Simulation summary

Crystal & Symmetry & Theory & Hole effective mass mh* harmonically averaged over directions [m₀] \\
\hline
scandium(III) selenide & P-3m1, #164 & SCAN+rVV10 & 0.699 \\
Ba4SbTe2Br & I4/mmm & LDA & 0.358 \\